Nb5Sn [C2/m, No. 12], Sb_Sn center, 1 in 4 | hybrid DFT (HSE06) | substitution energy: -0.4 eV
Li2CaMgCl6 [R3, No. 146], Cu_Ca center, 1 in 4 | DFT (LDA) | net spin moment of the cell: 1 μB | largest spin moment on one atom: 0.474 μB
PtAu3In2 [C2/m, No. 12] | DFT (r2SCAN) | formation energy: -0.2 eV/atom
Ni2CuAl3 [P4/mmm, No. 123], (110) face, 8.2 Å film | DFT-PBEsol | work function: 4.8 eV